First-principles data

According to transition-state theory on rev-vdW-DF2//r2SCAN+rVV10 (no better than guessing on published processes), the initial uptake of MoOCl4 after the inhibitor pyridine (100 Pa; a layer with a one-molecule gap in each cell wherever it stays) on bare TiN(100) surface versus an amorphous Al₂O₃ surface with 7.2 OH per nm² (precursor pressure at the surface 10 Pa) (remark: this method missed its lab check on sticking probabilities; first steps on ideal surfaces, not a film's selectivity; one patch of a glass that a learned potential made; the slab has a lower form; this approach missed its lab check on selectivity; uptake on TiN(100) may be too high) has a log₁₀ of the uptake-rate ratio of TiN(100) to Al₂O₃ at 250 °C of 0.0 and a log₁₀ of the uptake-rate ratio of TiN(100) to Al₂O₃ at 550 °C of 0.0.